Computed values

- rock-salt LuBi(001), thickness t = 9.2 Å: MACE-MPA-0 (machine-learned potential) specific surface energy 0.46 J/m²
- Hf2ZrTiN4 (C2/m), (010) surface, 7.9 Å film: PBEsol specific surface energy 2.97 J/m²
- CuPt-type InGaP₂(11-20), thickness t = 4.1 Å: LDA (remark: doubtful: it includes the strain energy of another functional's geometry) specific surface energy 0.67 J/m²
- rutile-type ZrO2 (P42/mnm), (001) surface, 8.1 Å film: PBE (remark: doubtful: it includes the strain energy of another functional's geometry) specific surface energy 1.83 J/m² [experimental value: ZrO2 (monoclinic, P21/c): mean surface energy 1.9 J/m² (surface enthalpy, derived from calorimetric data)]
- ScAg2Al (Fm-3m), (110) surface, 9.2 Å film: MACE-MPA-0 (machine-learned potential) specific surface energy 1.09 J/m²
- tetragonal MoIrCuAl₆(100) (I4mm), thickness t = 8.0 Å: PBE (remark: doubtful: it includes the strain energy of another functional's geometry) specific surface energy 1.30 J/m²
- beta-NaFeO2-type ZnGeN₂(100), thickness t = 8.2 Å: PBE (remark: doubtful: it includes the strain energy of another functional's geometry) specific surface energy 1.57 J/m²
- rhombohedral Li₂BiNbO₆(11-20) (R-3), thickness t = 7.9 Å: PBE specific surface energy 0.90 J/m²
- trigonal CaCd₂As₂(11-20) (P-3m1), thickness t = 4.5 Å: PET-OMAD-S+D3(BJ) (machine-learned potential) specific surface energy 1.01 J/m²
- NiAl7 (P-6m2), (11-20) surface, 5.7 Å film: EAM (force field) specific surface energy 1.14 J/m²
- CuPt-ordered AlGaAs2 (R3m), (11-20) surface, 8.0 Å film: PBE (remark: doubtful: it includes the strain energy of another functional's geometry) specific surface energy 0.63 J/m²
- tetragonal Ta₂Nb₃CN₄(110) (I4/mmm), thickness t = 4.4 Å: PBEsol specific surface energy 1.43 J/m²
- tetragonal Nb₄CrN₅(001) (I4/mmm), thickness t = 11.0 Å: SevenNet-0 (machine-learned potential) (remark: not the ground state) specific surface energy 0.80 J/m²
- fcc Ti(001), thickness t = 8.2 Å: r2SCAN specific surface energy 1.74 J/m² [experimental value: Ti (phase not stated): mean surface energy 1.69 J/m² (solid-vapor, at the melting point)]
- orthorhombic LaSn₂(100) (Cmmm), thickness t = 6.8 Å: PBEsol specific surface energy 0.99 J/m²
- monoclinic HfO2 (P21/c), (010) surface, 10.4 Å film: r2SCAN specific surface energy 2.82 J/m²
- orthorhombic NaNO₂(010) (Imm2), thickness t = 10.8 Å: PBEsol specific surface energy 0.35 J/m²
- cubic K₂S(111) (Fm-3m), thickness t = 17.2 Å: r2SCAN specific surface energy 0.20 J/m²
- PbCaO2 (Pmma), (100) surface, 4.9 Å film: RPBE+D3 (remark: doubtful: it includes the strain energy of another functional's geometry) specific surface energy 0.42 J/m²
- Pb2SeTe (R-3m), (11-20) surface, 4.4 Å film: BLYP specific surface energy 0.11 J/m²
- rock-salt CdS(001), thickness t = 13.5 Å: LDA specific surface energy 0.48 J/m²
- tetragonal In₃P₂As(100) (I-4m2), thickness t = 8.5 Å: PBE specific surface energy 0.53 J/m²
- rhombohedral PtCoO₂(11-20) (R-3m), thickness t = 5.6 Å: MACE-MPA-0 (machine-learned potential) specific surface energy 0.97 J/m²
- orthorhombic TiVO₄(100) (Pmn2₁), thickness t = 7.3 Å: r2SCAN (remark: doubtful: it includes the strain energy of another functional's geometry) specific surface energy 1.53 J/m²
- orthorhombic GaAl₂PAs₂(100) (Imm2), thickness t = 8.0 Å: RPBE+D3 (remark: doubtful: it includes the strain energy of another functional's geometry) specific surface energy 0.87 J/m²
- rhombohedral KNaF₂(11-20) (R-3m), thickness t = 7.0 Å: PBEsol specific surface energy 0.43 J/m²
- monoclinic Ni₃Ga₄(001) (C2/m), thickness t = 4.6 Å: PBEsol specific surface energy 1.35 J/m²
- CoPd2Ni (Pmm2), (110) surface, 4.3 Å film: EAM (force field) specific surface energy 1.61 J/m²
- trigonal In₂AsSb(11-20) (P3m1), thickness t = 8.9 Å: PBEsol specific surface energy 0.38 J/m²
- monoclinic GaAl₃As₄(010) (Cm), thickness t = 9.9 Å: SevenNet-l3i5 (machine-learned potential) specific surface energy 0.59 J/m²
- monoclinic CsSc₃Au₂Te₆(110) (C2/m), thickness t = 12.0 Å: LDA specific surface energy 0.46 J/m²
- monoclinic MnFeGe₂(100) (P2₁), thickness t = 4.6 Å: LDA (remark: doubtful: it includes the strain energy of another functional's geometry) specific surface energy 1.60 J/m²